c-BN (110) surface, 5.1 Å thick by PBEsol -> surface energy 3.1 J/m²
orthorhombic PbF₂ (lead fluoride) [P2₁2₁2₁], (001)-oriented surface, 4.0 Å thick by PBEsol -> mean distance to the nearest neighbour 2.184 Å, distance between the film's outermost nuclei 1.997 Å, shortest distance between two atoms 2.178 Å